According to HSE, a neutral Ga-on-B antisite (site 1 of 5) in Ga2B5P6Sb in R3m (42-atom cell, from the pure elements) (remark: doubtful: it includes the strain energy of another functional's geometry) has a formation energy of -0.34 eV.
According to r²SCAN+D3(BJ), neutral Teᵢ in Ti₂SbTe₂ in R3̄m (35-atom cell, μi = μi(pure element)) has a formation energy of 1.96 eV.
At the HSE level, neutral Vac_S (site 8 of 8) in ZrWMo₂S₈ in P3m1 (36-atom cell, μi = μi(pure element)) (remark: doubtful: it includes the strain energy of another functional's geometry) shows a formation energy of 2.40 eV.
At the GGA-PBEsol level, neutral Vac_P (next to 4 Ga) in Ga₄AlP₂As₃ in P1 (30-atom cell, μi = μi(pure element)) shows a formation energy of 3.22 eV.
According to optB88-vdW, a neutral Sr vacancy in SrMg2InGe in I4mm (25-atom cell, from the pure elements) (remark: doubtful: it includes the strain energy of another functional's geometry) has a formation energy of 2.69 eV.
According to GGA-PBEsol, neutral Baᵢ in Ba₂FeTaO₆ in P4/mmm (30-atom cell, μi = μi(pure element)) (remark: not the ground state) has a formation energy of 7.77 eV.
At the PET-OMAD-S (machine-learned potential) level, neutral Ru_Ti (site 3 of 3) in Ti₅Ru₂C₃ in R3̄m (40-atom cell, μi = μi(pure element)) shows a formation energy of 1.61 eV.
According to r²SCAN+D3(BJ)-ATM+SOC, neutral Vac_Rh in Zr₂MoRh in P4/mmm (32-atom cell, μi = μi(pure element)) (remark: doubtful: it includes the strain energy of another functional's geometry) has a formation energy of 2.53 eV.
According to PET-OMat-S (machine-learned potential), neutral Pd_Ti in ScTiPd₆ in P4/mmm (32-atom cell, μi = μi(pure element)) has a formation energy of 2.69 eV.
At the r²SCAN+rVV10 level, a neutral F vacancy (4-fold site) in AgNi2GaF8 in Cmmm (24-atom cell, from the pure elements) (remark: doubtful: it includes the strain energy of another functional's geometry) shows a formation energy of 3.67 eV.
At the BLYP level, a neutral Ni vacancy in TaRhNi4 in F-43m (24-atom cell, from the pure elements) (remark: doubtful: it includes the strain energy of another functional's geometry) shows a formation energy of 0.37 eV.
According to mBEEF, neutral Al_Sc in Heusler ScAu₂Al (32-atom cell, μi = μi(pure element)) (remark: doubtful: it includes the strain energy of another functional's geometry) has a formation energy of 1.78 eV.